Interstitial Ag in MgO (space group Fm-3m) was studied in r2SCAN with HSE06 band edges (remark: a lower state may be missing; the carriers may be the host's own; a charge may not be stable), where its highest stable charge equals 3 e.
gaseous CoBr3 (name: cobalt tribromide) was studied in binary-encounter-Bethe (BEB) theory on Hartree-Fock orbitals with an ωB97M-V threshold (remark: not checked against measurements; Hartree-Fock's electronic state may differ from DFT's), where its peak total electron-impact ionization cross section equals 13.6 Å² and its electron energy at the peak of the ionization cross section equals 66 eV.
Within PBEsol ΔSCF on r2SCAN+rVV10 geometries, a C atom (in C2H5Zn; bonded to 2 H, C and Zn) of reacted ZnEt2 (split into C2H5Zn (on O) and C2H5 (on In)) on bare, unpassivated amorphous InGaZnO4 (adsorbate coverage of 0.86 per nm²) (remark: its lab check passed, but had no case like this; one small patch, and a learned potential made the glass; other products may be lower) is found to have a core-level C 1s binding energy (from the vacuum level of the adsorbate-free surface, calibrated to one measured line) of 288.94 eV.
Within r2SCAN+rVV10, the etch step *IrF + *F → IrF2(g) (the Ir is an adatom, and takes F from the terrace) on Ir(111) bearing 3.9 terrace F per nm² (1.02 nm² surface cell) (remark: not checked against measurements; the open-shell product is less sure; the product is barely a minimum) is found to have a desorption energy of the gaseous product of 3.79 eV.
Within B2GP-PLYP-D3(BJ)//ωB97X-D3(BJ), the gas-phase dissociative ionization e⁻ + IrMe(CO)3 → IrMe(CO)2⁺ + CO + 2 e⁻ (remark: not checked against measurements) is found to have a thermochemical threshold energy at 0 K of 10.19 eV.
MoCl5 adsorbed on a full inhibitor layer of acetylacetone (enol) (bound by Hacac → C5H7O2* + H*; 2.6 per nm²) on bare C54 TiSi2(001) surface (1.57 nm² supercell) was studied in optB88-vdW//r2SCAN+rVV10 (remark: not checked against measurements; the adsorbed precursor is ionized, so this holds only at about one per cell; the slab has a lower form), where its molecular adsorption energy (negative if bound) equals -2.06 eV.
Within r2SCAN+rVV10 with HSE06 band edges, interstitial Al in 2H-MoSe2 (space group P63/mmc) (remark: a lower state may be missing; a further charge may be stable) is found to have a highest stable charge of 2 e and a lowest stable charge of 0.00 e.
Within transition-state theory on r2SCAN+rVV10, HfCl4 adsorbed on a full inhibitor layer of 1,3-diisopropylimidazol-2-ylidene (bound by IiPr + H* → C9H17N2*; 0.7 per nm²) on amorphous SiO2 with 4.1 OH/nm² (1.45 nm² supercell, gas pressure 10 Pa) (remark: not checked against measurements; one patch of a glass that a learned potential made; the slab has a lower form; with estimated vibrations) is found to have a log10 of the equilibrium fractional coverage by the intact molecule, ignoring reactions (250 °C) of 0.0.
a (111) superlattice of perovskite SrTiO3 and BaTiO3 (1 and 3 cation planes in turn, stress-free, space group R3m, pseudocubic axes a ≤ b ≤ c, single domain at 0 K and fixed strain) was studied in r2SCAN+rVV10 with PBEsol's Born charges and ε∞ (remark: this method missed its lab check; functionals disagree over twofold along one direction; the cell is polar, so this may be a frozen ferroelectric's response; omits the quantum motion that keeps real SrTiO3 non-polar), where its mean static permittivity equals 71.3, its static permittivity normal to the layers equals 40.1, its static permittivity along a equals 71.1, its static permittivity along b equals 71.1 and its static permittivity along c equals 71.8.
Mg at the Cu(111)/TiN(111) coincidence interface with Ti-terminated TiN (one solute per 0.66 nm² of interface, lattice-matched at 4:3 surface cells with a 30° twist, mismatch strain of -2.4% and -2.4% taken up by TiN) was studied in PBEsol (remark: the same calculation in r2SCAN missed its lab check; an idealized interface, with no sites tried inside the TiN; the conductor would break within itself first), where its Rice-Wang change in the work of separation per solute atom (negative if embrittling) (solute on the Cu fracture surface) equals -0.61 eV.
Within HSE06 on r2SCAN+rVV10 geometries, cation-anion co-doped m-HfO2 (P21/c), Al on 3.12% of cation sites, F on 1.56% of anion sites (fully relaxed, single Hf31AlO63F SQS) (remark: not checked against measurements) is found to have a calculated band gap (counting any defect levels) of 5.70 eV.
Within scalar-relativistic r2SCAN, an isolated Fe⁰–La⁰ atom pair (lowest state identified, spin-unrestricted SCF) is found to have an expectation value of S² (0.7 Å apart) of 0.76, an expectation value of S² (0.8 Å apart) of 0.76, an expectation value of S² (0.9 Å apart) of 0.76, an expectation value of S² (1 Å apart) of 0.76, an expectation value of S² (1.1 Å apart) of 0.75 and an expectation value of S² (1.2 Å apart) of 0.75.
A nickel interstitial complexed with a substitutional carbon atom in c-Si (charge 0, atom: C with 4 Si at 2.00 to 2.02 Å, part of the defect) was studied in r2SCAN ΔSCF (remark: such values missed their lab check; one k-point can split like atoms by about 0.3 eV), where its core-level C 1s binding-energy shift (relative to C on Si's site at charge 0) equals -0.14 eV, its initial-state part of the C 1s shift (relative to C on Si's site at charge 0) equals -0.14 eV and its final-state (screening) part of the C 1s shift (relative to C on Si's site at charge 0) equals 0.00 eV.
CO on Te's site in free-standing monolayer 2H-MoTe2 was studied in rev-vdW-DF2 (remark: a lower bound, as the guest's own compounds aren't counted; not checked against measurements), where its formation energy when neutral (Mo-rich, with C from graphite and O from O2 gas) equals -0.25 eV and its formation energy when neutral (Te-rich, with C from graphite and O from O2 gas) equals 0.01 eV.
the H interstitial near the interface between HfO2/SiO2 and Si0.75Ge0.25(001) strained to Si (in Si0.75Ge0.25, 6.6 Å from the lower Si0.75Ge0.25(001)/SiO2 interface (no. 4), bonded to 2 Si for q = +1 and 1 Si for q = -1) was studied in HSE06 (remark: one site in one model; this method missed its lab check), where its transition level above valence band of Si0.75Ge0.25 (+1/-1) equals 0.50 eV, its transition level below conduction band of Si0.75Ge0.25 (+1/-1) equals 0.41 eV, its transition level above valence band of amorphous HfO2 (+1/-1) equals 3.98 eV, its transition level below conduction band of amorphous HfO2 (+1/-1) equals 1.58 eV, its transition level above valence band of amorphous SiO2 (+1/-1) equals 4.55 eV and its transition level below conduction band of amorphous SiO2 (+1/-1) equals 2.93 eV.
An O atom (bonded to 2 Ga and 2 Zn at 1.85 to 2.16 Å) in amorphous multicomponent oxide with In, Ga and Zn cations in a mole ratio of 1:3:6 (quenched structure 3, no defects) was studied in r2SCAN (remark: such values missed their lab check; a learned potential made the glass), where its quadrupole coupling C_Q of ¹⁷O equals 3.79 MHz and its field-gradient asymmetry η equals 0.29.